First-principles data

Within r²SCAN, TaCo₃ intermetallic (No. 166) is found to have a calculated VBM–CBM gap of 0.00 eV. Within r²SCAN, LaAuGa₃ intermetallic (No. 63) is found to have a volume of 20.5 Å³ per atom. Sc6Ni2Cu (Immm) was studied in r²SCAN, where its formation energy from the elements equals -0.26 eV atom⁻¹. Within r²SCAN, L11 PtPd is found to have a volume of 15.1 Å³ per atom. Within r²SCAN, VCa₂O₄Br (No. 57) is found to have a distance between the nearest vanadium and oxygen atoms of 1.70 Å, a distance between the nearest calcium and oxygen atoms of 2.37 Å and a distance between the nearest calcium and bromine atoms of 3.00 Å. Within r²SCAN, CdKBO₃ (No. 194) is found to have a volume of 13.0 Å³ per atom. BaCuIrO5 (C2/c) was studied in r²SCAN+U, where its distance between the nearest copper and oxygen atoms equals 1.88 Å, its distance between the nearest iridium and oxygen atoms equals 1.91 Å and its distance between the nearest barium and oxygen atoms equals 2.63 Å. Y2Co2In2C (C2/m) was studied in r²SCAN, where its logarithmic derivative of the magnetic moment with respect to volume equals 2.17 and its modulus of hydrostatic compression equals 82.7 GPa. BaAg2Sn2 (I4/mmm) was studied in r²SCAN, where its ε1 at 633 nm equals -10 and its absorptive part ε2 of the complex permittivity for 633 nm light equals 11. C₁₂H₁₉O₄P (No. 4) was studied in r²SCAN+rVV10, where its n(O 2p) per atom summed over filled states equals 4.9 and its occupied O 2p band center relative to the valence band maximum equals -4.68 eV. Within r²SCAN, Al₂Ir₂Co₂FeTi (No. 115) is found to have a volume magnetization μ0M of 0.67 T and a spin polarization at the Fermi level of 100 %. La₁₂ZrIn₃ intermetallic (No. 123) was studied in r²SCAN, where its net magnetic moment μ equals 0.02 Bohr magnetons per atom.